First-principles data

Within rev-vdW-DF2, cyclo[CCH2CH2CHCHCH2CH2CH] adsorbed on Ir(111) precovered with 3.9 N per nm² (1.03 nm² cell) (remark: the layer rearranges into a higher form than its reference, and a lower one may exist) is found to have a d_min(C–Ir), adsorbate C to surface Ir of 2.06 Å and a longest carbon-carbon bond length in the adsorbate of 1.55 Å.